Simulation summary

compound & space group & theory & result \\
\hline
CaYGa2 & Fm-3m & r²SCAN & Y 4d orbital occupancy per atom 2.1; yttrium 4d band centre (filled states only, Fermi level at zero) -2.32 eV; Ga 4s orbital occupancy per atom 1.4; gallium 4s band centre (filled states only, Fermi level at zero) -6.23 eV; Ga 4p orbital occupancy per atom 2.5; gallium 4p band centre (filled states only, Fermi level at zero) -1.84 eV \\
LaMnN2 & P1 & r²SCAN & La 5d orbital occupancy per atom 1.5; La 5d-band center vs. VBM (occupied states) -3.31 eV; La 4f orbital occupancy per atom 0.2; La 4f-band center vs. VBM (occupied states) -2.33 eV; Mn 3d orbital occupancy per atom 5.2; Mn 3d-band center vs. VBM (occupied states) -3.21 eV \\
CsAtCl6 & R-3m & r2SCAN+rVV10 & Cs 5p orbital occupancy per atom 6.0; Cs 5p-band center vs. VBM (occupied states) -5.95 eV; At 6p orbital occupancy per atom 3.1; Cl 3p orbital occupancy per atom 5.4; Cl 3p-band center vs. VBM (occupied states) -1.26 eV \\
C12H8N2O5 & C2/c & r2SCAN+rVV10 & N 2p orbital occupancy per atom 1.9; N 2p-band center vs. VBM (occupied states) -7.92 eV \\
NaIn2UBr6 & R3 & r2SCAN+U & In 5s orbital occupancy per atom 2.0; In 5s-band center vs. VBM (occupied states) -3.39 eV; In 5p orbital occupancy per atom 0.7; U 6d orbital occupancy per atom 1.7; U 5f orbital occupancy per atom 3.2; U 5f-band center vs. VBM (occupied states) -0.10 eV \\
Sr2ZnHfSe5 & Cmc2_1 & r2SCAN+rVV10 & Zn 3d orbital occupancy per atom 10; Zn 3d-band center vs. VBM (occupied states) -6.46 eV; Hf 5d orbital occupancy per atom 2.6; Se 4p orbital occupancy per atom 5.0; Se 4p-band center vs. VBM (occupied states) -2.20 eV \\
TlAg2AuBr8 & P-1 & r2SCAN+rVV10 & Tl 6s orbital occupancy per atom 1.2; Tl 6s-band center vs. VBM (occupied states) -6.05 eV; Tl 6p orbital occupancy per atom 1.4; Ag 4d orbital occupancy per atom 9.9; Ag 4d-band center vs. VBM (occupied states) -2.04 eV; Au 5d orbital occupancy per atom 9.2 \\
La4RuN & C2/m & r2SCAN+rVV10 & N 2p orbital occupancy per atom 3.9; nitrogen 2p band centre (filled states only, Fermi level at zero) -3.22 eV \\
HfPoSe4 & P2/m & r2SCAN+rVV10 & Hf 5d orbital occupancy per atom 2.6; Po 6p orbital occupancy per atom 3.0; Se 4p orbital occupancy per atom 4.5; Se 4p-band center vs. VBM (occupied states) -2.29 eV \\
LiCm2OsO6 & P2_1/c & r²SCAN & Cm 6d orbital occupancy per atom 1.2; centroid of the occupied Cm 6d PDOS (VBM set to zero) -4.29 eV; Cm 5f orbital occupancy per atom 7.1; centroid of the occupied Cm 5f PDOS (VBM set to zero) -1.71 eV; Os 5d orbital occupancy per atom 5.3; Os 5d-band center vs. VBM (occupied states) -4.51 eV \\
HfCr2Al5 & I4/mmm & r²SCAN & Hf 5d orbital occupancy per atom 3.5; hafnium 5d band centre (filled states only, Fermi level at zero) -2.63 eV; Cr 3d orbital occupancy per atom 5.1; chromium 3d band centre (filled states only, Fermi level at zero) -2.35 eV; Al 3p orbital occupancy per atom 2.2; aluminum 3p band centre (filled states only, Fermi level at zero) -3.80 eV \\
Na3Al(HPO4)(PO4)(OH) & C2/m & r²SCAN & Al 3p orbital occupancy per atom 0.7; Al 3p-band center vs. VBM (occupied states) -5.30 eV; H 1s orbital occupancy per atom 0.3; H 1s-band center vs. VBM (occupied states) -7.19 eV; P 3p orbital occupancy per atom 1.1; P 3p-band center vs. VBM (occupied states) -5.15 eV \\
Ca4AgAl3 & Pmm2 & r²SCAN & Ag 4d orbital occupancy per atom 9.8; silver 4d band centre (filled states only, Fermi level at zero) -5.19 eV; Al 3p orbital occupancy per atom 3.0; aluminum 3p band centre (filled states only, Fermi level at zero) -1.62 eV \\
Rb2BaPa2S7 & I4/mmm & r2SCAN+rVV10 & Rb 4p orbital occupancy per atom 6.0; Rb 4p-band center vs. VBM (occupied states) -10.09 eV; Ba 5p orbital occupancy per atom 6.0; Ba 5p-band center vs. VBM (occupied states) -12.89 eV; Pa 6d orbital occupancy per atom 2.9; Pa 5f orbital occupancy per atom 1.7 \\
Mg2Pd3 & P4/mmm & r²SCAN & Pd 4d orbital occupancy per atom 9.6; palladium 4d band centre (filled states only, Fermi level at zero) -2.89 eV \\
Zn5Al2S8 & I-4m2 & r²SCAN & Zn 3d orbital occupancy per atom 10; Zn 3d-band center vs. VBM (occupied states) -6.19 eV; Al 3p orbital occupancy per atom 1.6; S 3p orbital occupancy per atom 5.0; S 3p-band center vs. VBM (occupied states) -2.58 eV \\